Crystal & Symmetry & System & Method & Remark & Result \\
\hline
Mg diffusion along the Σ13 (320)[001] symmetric tilt grain boundary in fcc Cu & - & - & r2SCAN & this method missed its lab check & segregation energy relative to the most stable site in bulk Cu (negative = favourable) -0.72 eV \\
antipolar orthorhombic (Pbca) Hf0.25Zr0.75O2 with Ga on 12.5% of the cation sites and compensating vacancies on 3.12% of the O sites & - & stress-free, one quasi-random Zr21Hf7Ga4O62 cell & r2SCAN & not checked against measurements & smallest pseudocubic lattice constant 5.044 Å; middle pseudocubic lattice parameter 5.076 Å; pseudocubic long-axis length 5.198 Å \\
bare NiSi(010), in the setting Pnma, whose b is the shortest axis & - & O atom (bonded to C and Ti) of intact adsorbed Ti(OMe)4, coverage 0.89 per nm² & r2SCAN ΔSCF on r2SCAN+rVV10 geometries & not checked against measurements; the thin slab distorts; the surface is metastable, as it has a lower form; partly dissociated, with a bond stretched by over 18% & core-level O 1s binding-energy shift (relative to O bonded to C and Ti in gaseous Ti(OMe)4, after adding the adsorbate-free surface's work function) -0.29 eV; initial-state part of the O 1s shift (relative to O bonded to C and Ti in gaseous Ti(OMe)4, after adding the adsorbate-free surface's work function) 1.96 eV; final-state (screening) part of the O 1s shift (relative to O bonded to C and Ti in gaseous Ti(OMe)4, after adding the adsorbate-free surface's work function) -2.25 eV \\
Ir(111), with a quarter layer of O in fcc hollows (2×2) & - & C atom (in C3CoNO4; bonded to O and Co) of reacted Co(CO)3(NO) (split into C2CoNO3 (on Ir) and CO (on Ir and O)), coverage 0.98 per nm² & PBEsol ΔSCF on r2SCAN+rVV10 geometries & its lab check passed, but had no case like this; other products may be lower & C 1s BE (vs. EF, one-point calibration to experiment) 286.09 eV \\
Si(111), with one H on each top Si atom, then modified (added HF: 3.5 per nm²) & - & recoil ejection of SiH2F from the surface, kick along the outward normal to the group SiH2F as a whole, which has 1 Si-Si bond to the surface and whose Si lies 0.64 Å below the highest atom, 1.15 nm² cell at 0 K, one trajectory after a recoil of 4.737 eV & r2SCAN molecular dynamics & - & SiH₂F height at 13.3 fs relative to its initial position 0.550 Å; SiH₂F height at 26.8 fs relative to its initial position 1.05 Å; SiH₂F height at 41.8 fs relative to its initial position 1.52 Å; SiH₂F height at 61.3 fs relative to its initial position 2.00 Å; SiH₂F height at 91.3 fs relative to its initial position 2.51 Å; SiH₂F height at 139.3 fs relative to its initial position 3.01 Å \\
B diffusion along the coincidence interface of Ru(0001) with β-Si3N4(0001) & - & matched at 25:3 surface cells, rotated by 30°, Si3N4 strained by 2.6% and 2.6% & PBEsol & the same calculation in r2SCAN missed its lab check; an idealized interface & substitutional B energy relative to the most stable B site there 0.93 eV; interstitial B energy relative to the most stable B site there 0.00 eV \\
a single Pt adatom on Nb(100) & - & - & RPBE & the same calculation in r2SCAN+rVV10 missed its lab check on metal adatoms & ΔE_ads from the free atom (negative = exothermic) -6.583 eV \\
theta-Al₂O₃ & - & Ga-Hf pair (GaAl–HfAl), charge 0, spin 1/2, on the Al site with 4 O at a mean 1.77 Å and the Al site with 6 O at a mean 1.93 Å, about C1 symmetry, nucleus: Al with 6 O at 1.83 to 2.00 Å, 3.06 Å from the atom with the most spin & PBEsol on HSE06 geometries & this charge is never the stable one & quadrupole coupling constant CQ(²⁷Al) -3.70 MHz; spin density integrated over the atom's Voronoi cell 0.009 electrons \\
amorphous In-Ga-Zn oxide (In:Ga:Zn = 1:1:2) & - & Zn atom (neighbours O at 1.98, 1.99 and 2.00 Å; H at 1.60 Å; nearest metal Zn at 2.77 Å; 1.6 Å from the defect) at an O vacancy holding two H (charge 0; as two H on metals; the missing O was bonded to 1 Ga and 2 Zn; nearest metals Ga at 1.9 Å, Zn at 1.9 Å, Zn at 2.1 Å, Zn at 3.1 Å and Ga at 3.3 Å) & LAK on r2SCAN geometries & such values missed their lab check; a learned potential made the glass; the sign means little, as η is near 1 & C_Q(⁶⁷Zn) -16.9 MHz; quadrupolar asymmetry parameter ηQ 0.90 \\
HF-mediated Si–N bond breaking with H₃O⁺ participation in the Si(NH₂)₃-NHSiF₃ cluster model of SiN_x in aqueous media & - & 3 additional explicit water molecules, 1 M preassociated etchant, associative pathway & ωB97M-V/SMD//B3LYP-D4 & this method missed its lab check; in ωB97M-V/SMD it lies below a neighboring minimum, so is no barrier from that side & free energy at 25 °C of the second activated complex (2 hydrogen transfers) relative to the sum of the individual reactant free energies -67.5 kJ/mol \\
H-terminated Ge(001)-(2×1) & - & reaction Cl(g) + H* → HCl(g) (abstraction by a radical) at a surface Sn atom next to Ge, slab model with a 2.56 nm² lateral cell & HSE06-D3(BJ)//r2SCAN+rVV10 with a ωB97M-V cluster correction & not checked against measurements & E(separated products) − E(separated reactants) -1.69 eV; reaction energy ΔE, separated reactants → adsorbed products (before desorption) -1.87 eV; desorption energy of the gas-phase product 0.19 eV \\
interstitial H near the interface of nitrided SiO2 on 4H-SiC(11-20) & - & 4.9 Å into the amorphous SiO2 from interface 2, bonded to 1 O at charge +1, bonded to 1 Si at charge -1 & HSE06 & one site in one model; shallow levels aren't counted; its depth differs with its charge & favored charge state with the Fermi energy at the 4H-SiC VBM 1 e; stable charge q for a Fermi energy at the 4H-SiC conduction-band edge -1 e \\
initially bare TiN(100), after 5.6 exchanges per nm² of N for O & - & one impact of a neutral 25 eV Ar atom, 0° incidence (along the surface normal), flight line 1.02 Å from O at the top and 1.35 Å from Ti 0.2 Å beneath the top, slab temperature 0 K, depth = distance below the highest host atom, negative if above & r2SCAN molecular dynamics & one trajectory, not a mean & slab kinetic energy at 38.5 fs 10.03 eV; slab kinetic energy at 75.9 fs 7.74 eV; slab kinetic energy at 126.4 fs 8.99 eV; slab kinetic energy at 157.3 fs 9.60 eV; slab kinetic energy at 171.3 fs 6.63 eV; slab kinetic energy at 199.4 fs 6.15 eV \\
gas-phase protolysis Pt(CH3)2(cod) + HN(CH3)2 → Pt(N(CH3)2)(CH3)(cod) + CH4 & - & cod: 1,5-cyclooctadiene & transition-state theory with Eckart tunneling on PBE0-D3(BJ)//ωB97X-D3(BJ) & the same calculation in ωB97M-V missed its lab check on rates & log10 of the bimolecular rate constant in cm³/(molecule·s) at 100 °C (high-pressure limit) -35.5; log10 of the bimolecular rate constant in cm³/(molecule·s) at 200 °C (high-pressure limit) -31.5; log10 of the bimolecular rate constant in cm³/(molecule·s) at 300 °C (high-pressure limit) -28.8; log10 of the bimolecular rate constant in cm³/(molecule·s) at 400 °C (high-pressure limit) -26.8 \\
CH₃C(ads) → CH₂C(ads) + H(ads) on Al/Cu-terminated θ-CuAl₂(101) & - & - & RPBE//rev-vdW-DF2 & not checked against measurements; the surface itself rearranges & reaction energy for separately adsorbed reactants and products 0.22 eV \\
wurtzite ZnO(0001), fluorinated, bridging F at 5.6 nm⁻² & - & etch step *ZnF + *O + HF(g) + H2O(g) → *ZnF-F + *O-H + H2O(g), where F is shared with Zn and Zn (HF splitting its H-F bond over ZnF and O, with H2O as the proton's relay), initial-state bond distances from one O at the site to Zn: 1.94, 2.01, 2.04 and 2.05 Å, surface cell of 1.08 nm² & r2SCAN+rVV10 & not checked against measurements; a barrierless path may exist; a higher saddle may lie on the way; the barrier may be largely the molecule's release from another site; the polar slab has an unscreened field; the saddle covers only a later part of the step; the saddle covers only part of the step & Ea,rev (from adsorbed products) 0.72 eV \\
Al₂Pt & Fm3̄m & vacancy-mediated migration of Ge, occupying the Al lattice site, associated with a missing Al atom & r2SCAN & - & QTAIM (Bader) net atomic charge of Ge at the saddle point 0.38 e; m_Ge at the TS 0 μB; transition-state relaxation volume -1.0 Å³; shortest Ge–Pt separation in the transition-state geometry 2.38 Å; shortest Ge–Al separation in the transition-state geometry 3.02 Å \\
reaction Rh(CH2CHCHCH2)(Cp)* → Rh(CH2CHCHCH)(Cp)* + H* on Rh(111) precovered with 7.6 CO per nm² & - & slab area 1.57 × 10⁻¹⁴ cm² per cell & harmonic transition-state theory on rev-vdW-DF2 & this method missed its lab check on clean surfaces' barriers; an adsorbate's ring lies on the surface, and has nearly left its metal; only an estimate, as no saddle converged; may be too fast, as any rise to the separated fragments isn't counted & log10 of the forward rate constant in s⁻¹ at 200 °C 4.7; log10 of the forward rate constant in s⁻¹ at 300 °C 6.2; log10 of the forward rate constant in s⁻¹ at 400 °C 7.3 \\
a-GaZnO (Ga:Zn = 2:1) & - & Ga atom (bonded to 4 O; 3.80 Å from the defect) at interstitial H (charge +1; as a hydroxyl; nearest metals Zn at 2.3 Å, Ga at 2.4 Å, Zn at 2.8 Å, Ga at 3.0 Å and Ga at 3.1 Å) & LAK on r2SCAN geometries & such values missed their lab check; a learned potential made the glass & NQCC C_Q for Ga-71 -20.8 MHz \\
clean C54-TiSi₂(001) slab & - & Cl atom (bonded to Mo, and to Ti of the surface; one of 3 alike) of intact adsorbed MoOCl4, adsorbed at a surface density of 0.64 × 10¹⁴ per cm² & PBEsol ΔSCF on r2SCAN+rVV10 geometries & its lab check passed, but had no case like this; the thin slab distorts; the surface is metastable, as it has a lower form; partly dissociated, with a bond stretched by over 18%; at best metastable, as a reacted form is lower & Cl 2p3/2 BE (vs. EF, one-point calibration to experiment) 198.62 eV \\
4H-SiC & P63mc & N on C's site next to a vacancy of Si, on the hexagonal site of C and the quasi-cubic site of Si, net spin 2 μB at charge -1 and 1 μB at charge -2 & DD-r2SCAN & - & trap level Et − Ev (2-/-) 2.47 eV; trap depth Ec − Et (2-/-) 1.03 eV \\
amorphous phase of Nb₂O₅ & - & reaction Nb-O + H2S → Nb-SH + H-O of one molecule with one Nb-O bond, for one representative 1.86 Å Nb–O bond, attacked Nb coordinated by 6 O, leaving O by 2 Nb, Nb–O–Nb angle 145° & r2SCAN+rVV10 & a learned potential made the glass; other bonds change too; the molecule splits at another bond first & zero-point energy correction to the reaction energy (relative to the free gas and the empty glass) 0.17 eV \\
SnZn₂O₄ & P4₁22 & substitutional Sc impurity at the Zn site (ScZn), lattice site of multiplicity 4 and Wyckoff letter a, bonded to 6 O, bond lengths averaging 2.13 Å & HSE06 & - & nearest-neighbour distance dNN of Sc (neighbour: O), charge +1 2.04 Å; displacement of Sc from the lattice site in charge state +1 0.01 Å \\
clean β-Si₃N₄(0001) slab & - & band of the Si-N stretch of N bonded to two C and Si (mixed with the symmetric N-C stretch of CH3 bonded to N; one mode per cell) at the reacting site after the step SiMe3(NMe2) → SiMe3* + NMe2*, computational cell 1.5 nm² in area & PBEsol & not checked against measurements; the product may have lower forms; rough, from few k-points & infrared intensity per cell, sum of the two in-plane polarizations 72 km/mol \\